DFT results

r²SCAN+rVV10 predicts that one Ne atom in organosilicate glass (SiCOH) with one methyl group to three Si (modelled as Si30C10O55H30) (at one cell's lowest site, centred 2.41 Å from the nearest atom of the undisturbed glass, closest contact Ne to H 2.53 Å, at rest) (remark: the glass is a bond-switching model) has a harmonic wavenumber of the guest with the glass held still (highest mode) of 80 cm-1, a harmonic wavenumber of the guest with the glass held still (2nd highest mode) of 50 cm-1 and a harmonic wavenumber of the guest with the glass held still (3rd highest mode) of 50 cm-1. B3LYP-D4/C-PCM gives the first intermediate in the aqueous cleavage of the Ge-Cl bond of Ge(OH)3-Cl by H3PO4 (3 further explicit waters, etchant at 1 mol/L, associative path; at this point: adduct) a Ge-Cl distance (bond to the leaving group) of 2.366 Å. PBEsol ΔSCF on r²SCAN+rVV10 geometries predicts that a Hf atom (in C9H21HfO3; bonded to 3 O, and to 2 O of the surface) of the adsorbed product of the step O-H* + Hf(OiPr)4 → O-Hf(OiPr)3* + iPrOH on α-cristobalite SiO2(101) with 4.9 single silanols per nm² (coverage 0.61 per nm²) (remark: not checked against measurements; the product may have lower forms; less sure for a transition metal in a compound) has a core-level Hf 4f7/2 binding-energy shift (relative to Hf bonded to 4 O in gaseous Hf(OiPr)4) of 0.69 eV. rev-vdW-DF2 predicts that the CH3NC(CH3)NCH/Rh(111) adsorption system (remark: some starts fell apart, so it may be short-lived) has a shortest bond from adsorbate C to surface Rh of 1.98 Å, a shortest bond from adsorbate N to surface Rh of 2.06 Å, a longest C-N bond length within the adsorbate of 1.45 Å and a C-C bond length within the adsorbate of 1.50 Å. PBEsol gives Zr3Al in Pm-3m (remark: not checked against measurements) a Schottky defect formation energy per formula unit (defects far apart) of 8.73 eV, an antisite pair formation energy (defects far apart) of 1.76 eV and a Al Frenkel pair formation energy (defects far apart) of 6.29 eV. rev-vdW-DF2 predicts that Cr(CO)6 adsorbed on bare cubic TaN(100), distorted (coverage 0.65 per nm², intact) (remark: the thin slab distorts; the surface is metastable, as it has a lower form; at best metastable, as a reacted form is lower in r2SCAN+rVV10) has a shortest bond from adsorbate O to surface Ta of 2.03 Å. HSE06 (relaxed in HSE06) + transition-state theory with r²SCAN prefactors gives H_i in a melt-quenched a-InGaZnO4 model, dT/dt = -270 K/ps during the quench (structure 7, 168 atoms per cell) (remark: a learned potential made the glass; the activation energy is too high, to judge by measurements) an activation energy of the defect's diffusivity (charge +1, 100 to 400 °C) of 1.29 eV and a log10 of the diffusivity's Arrhenius prefactor in cm²/s (charge +1, 100 to 400 °C) of -0.5. r²SCAN on r²SCAN+rVV10 geometries gives a C atom (in a molecule with no bond to the surface; bonded to 3 H and C) of intact adsorbed EtOH on hydroxylated α-Al2O3(0001), with 15.3 bridging OH per nm² (coverage 0.73 per nm²) a Bader charge of C (ground state) of -0.04 e, a Bader charge of C (with the core hole, counting its charge) of -1.11 e and an adsorbate's gain of Bader electrons with the core hole (which overstates the charge transfer) of 0.07. RPBE gives interstitial C at the Σ3 (112)[1-10] symmetric tilt grain boundary in CsCl-type RuAl (1.15 solute atoms per nm²) (remark: not checked against measurements) a segregation energy from the same sort of site in bulk RuAl (negative if bound) (most stable site) of -1.31 eV. transition-state theory on rev-vdW-DF2//r²SCAN+rVV10 gives the reaction SiH4 → SiH3* + H* (dissociative adsorption) on bare TiN(100) facet (surface cell area 1.16 nm²) (remark: r2SCAN+rVV10 missed its lab check on barriers; its electronic state is in doubt) a log10 of the rate of crossing the barrier in s⁻¹ (from the gas at 1 Torr, per free site, 100 °C) of -1.8, a log10 of the rate of crossing the barrier in s⁻¹ (from the gas at 1 Torr, per free site, 200 °C) of -0.8, a log10 of the rate of crossing the barrier in s⁻¹ (from the gas at 1 Torr, per free site, 300 °C) of -0.1, a log10 of the rate of crossing the barrier in s⁻¹ (from the gas at 1 Torr, per free site, 400 °C) of 0.4, a log10 of the rate constant of crossing the barrier in s⁻¹ (from the adsorbed state, 100 °C) of 4.6 and a log10 of the rate constant of crossing the barrier in s⁻¹ (from the adsorbed state, 200 °C) of 6.4. rev-vdW-DF2//r²SCAN+rVV10 predicts that the reaction H(surface) + HI(g) → I(surface) + H2(g) on partially I-substituted Ge(111):H (one H per top Ge atom, 4.8 H nm⁻² exchanged for I) (surface unit cell of 1.25 nm²) (remark: r2SCAN+rVV10 missed its lab check on metals) has a mean reaction energy (from zero up to this coverage) of -0.95 eV and a mean reaction energy (from 2.4 per nm² up to this coverage) of -0.82 eV. transition-state theory on HSE06-D3(BJ)//r²SCAN+rVV10 with a ωB97M-V cluster correction predicts that the etch step Cl2(g) → Cl (held as an anion, near the surface but with no covalent bond to it) + Cl (on the site's own Si and its neighbour Ge), with the surface's Si-Ge parted (the first reaction of Cl2 near the Si-Ge back bond of (*Ge)(*GeCl)(*Si)SiCl) on Si0.5Ge0.5(100)-(2×1), with one Cl on each dimer atom (1.22 nm² cell) (remark: r2SCAN+rVV10 missed its lab check on barriers; another bond may react more easily; one random arrangement of the alloy) has a log10 of the rate of crossing the barrier in s⁻¹ (from the gas at 1 Torr, per free site, 25 °C) of -10.9, a log10 of the rate of crossing the barrier in s⁻¹ (from the gas at 1 Torr, per free site, 250 °C) of -5.2, a log10 of the rate of crossing the barrier in s⁻¹ (from the gas at 1 Torr, per free site, 600 °C) of -2.0, a log10 of the rate constant of crossing the barrier in s⁻¹ (from the adsorbed state, 25 °C) of -3.8 and a log10 of the rate constant of crossing the barrier in s⁻¹ (from the adsorbed state, 250 °C) of 2.9.